Formula; Symmetry; System; Functional; Remark; Result; experimental value
orthorhombic B4Ir2Mo; Immm, No. 71; -; MACE-MPA-0 (machine-learned potential); doubtful: it relaxed to a cell whose proportions differ from the given one's by over 8%; lowest zone-centre optic mode frequency (negative when imaginary) -102.7 cm-1; -
monoclinic ReTa2WZr2; C2/m, No. 12; -; SevenNet-l3i5 (machine-learned potential); -; lowest zone-centre optic mode frequency (negative when imaginary) 71.29 cm-1; -
cubic Cu3O12Si4; Im-3, No. 204; -; SevenNet-l3i5 (machine-learned potential); -; lowest zone-centre optic mode frequency (negative when imaginary) 196.1 cm-1; -
NiTi2; Fm-3m; -; EAM (force field); -; lowest zone-centre optic mode frequency (negative when imaginary) 229.6 cm-1; -
cubic Be4MnZn; F-43m, No. 216; -; PET-OMat-S (machine-learned potential); -; lowest zone-centre optic mode frequency (negative when imaginary) 200.1 cm-1; -
SnGe9Si6; P3m1; -; PET-MAD-S 1.6 (machine-learned potential); -; lowest zone-centre optic mode frequency (negative when imaginary) 31.63 cm-1; -
VIr3; Pm-3m; -; GGA-PBEsol; -; lowest zone-centre optic mode frequency (negative when imaginary) 124.2 cm-1; -
3R-MoS2; R3m; +0.75% biaxial strain in the (0001) plane; GFN1-xTB (tight binding); doubtful: it relaxed to a cell whose proportions differ from the given one's by over 8%; lowest zone-centre optic mode frequency (negative when imaginary) 236.4 cm-1; -
Cs3YbF6; Fm-3m; -; SevenNet-0 (machine-learned potential); -; lowest zone-centre optic mode frequency (negative when imaginary) -45.14 cm-1; -
monoclinic Ga2In2Se3Te; Cm, No. 8; -; PBE+D3(BJ); -; lowest zone-centre optic mode frequency (negative when imaginary) 41.58 cm-1; -
monoclinic ordered AlP0.875Sb0.125; Cm, No. 8; -; PET-OMat-S (machine-learned potential); -; lowest zone-centre optic mode frequency (negative when imaginary) 51.61 cm-1; -
tetragonal ordered CdS0.5Te0.5; P-4m2, No. 115; +0.5% equibiaxial strain in (110); Stillinger-Weber (force field); -; lowest zone-centre optic mode frequency (negative when imaginary) 100.9 cm-1; -
orthorhombic LaOS; Cmce, No. 64; -1.5% uniaxial deformation along [100]; MACE-MPA-0 (machine-learned potential); -; lowest zone-centre optic mode frequency (negative when imaginary) 105.1 cm-1; -
tetragonal AlTi; P4/nmm, No. 129; -; LDA; -; lowest zone-centre optic mode frequency (negative when imaginary) 92.43 cm-1; -
rhombohedral BiLi2NbO6; R3, No. 146; -; LDA; -; "lowest zone-centre optic mode frequency (negative when imaginary) 125.7 cm-1; relative permittivity εr (electronic contribution, averaged over directions) 5.596; direction-averaged n(0) 2.366"; -
WO2Se; P4/mmm; -; GGA-PBE; -; lowest zone-centre optic mode frequency (negative when imaginary) -194.7 cm-1; -
AuBiS2; P3m1; -; PET-OMAD-S (machine-learned potential); -; lowest zone-centre optic mode frequency (negative when imaginary) 15.81 cm-1; -
open-framework Si (Si24); Cmcm; -; LDA; -; lowest zone-centre optic mode frequency (negative when imaginary) 55.18 cm-1; -
MoSi2-type AlAu2; I4/mmm, No. 139; -; AM05; -; lowest zone-centre optic mode frequency (negative when imaginary) 100.4 cm-1; -
tetrataenite (FeNi); -; -0.75% uniaxial deformation along [001]; EAM (force field); -; lowest zone-centre optic mode frequency (negative when imaginary) 384.6 cm-1; -
orthorhombic AlGaInSb3; Imm2, No. 44; +1% uniaxial deformation along [001]; GGA-PBEsol; -; lowest zone-centre optic mode frequency (negative when imaginary) 41.04 cm-1; -
YScInN3; Pm; -; MACE-MPA-0 (machine-learned potential); -; lowest zone-centre optic mode frequency (negative when imaginary) 94.99 cm-1; -
CdMn2ZnSe4; Pm; -; MACE-MPA-0 (machine-learned potential); not the ground state; lowest zone-centre optic mode frequency (negative when imaginary) 36.71 cm-1; -
HfSiO4; Cmmm; +2.4% biaxial strain in the (100) plane, other dimensions held; GGA-PBE; -; "lowest zone-centre optic mode frequency (negative when imaginary) 37.48 cm-1; relative permittivity εr (electronic contribution, averaged over directions) 4.359; direction-averaged n(0) 2.088"; unstrained HfSiO4 (phase not stated): electronic permittivity = 3.8
rhombohedral Cd2Se3Te2Zn3; R3m, No. 160; -; Stillinger-Weber (force field); -; lowest zone-centre optic mode frequency (negative when imaginary) 34.36 cm-1; -
orthorhombic ordered Sn1.5Ge2.5C; Imm2, No. 44; -; MACE-MPA-0 (machine-learned potential); -; lowest zone-centre optic mode frequency (negative when imaginary) 32.82 cm-1; -
orthorhombic ordered GaP0.8As0.2; Imm2, No. 44; -; PET-OMat-S+D3(BJ) (machine-learned potential); -; lowest zone-centre optic mode frequency (negative when imaginary) 70.28 cm-1; -
trigonal ordered Mg0.5Zn0.5O; P-3m1, No. 164; +2.4% uniaxial deformation along [11-20]; r²SCAN; -; lowest zone-centre optic mode frequency (negative when imaginary) 79.27 cm-1; -
rhombohedral As2BGa; R3m, No. 160; +2% equibiaxial strain in (10-10); CHGNet 0.3.0 (machine-learned potential); -; lowest zone-centre optic mode frequency (negative when imaginary) 10.72 cm-1; -
hexagonal ordered Pd2Ge0.5Si0.5; P-6m2, No. 187; -; MACE-MPA-0 (machine-learned potential); -; lowest zone-centre optic mode frequency (negative when imaginary) -96.62 cm-1; -
L10 FePd; P4/mmm, No. 123; -; PET-OMat-S (machine-learned potential); -; lowest zone-centre optic mode frequency (negative when imaginary) 193.8 cm-1; -
rhombohedral Cl4CsIn; R-3m, No. 166; -; SevenNet-l3i5 (machine-learned potential); -; lowest zone-centre optic mode frequency (negative when imaginary) -110.8 cm-1; -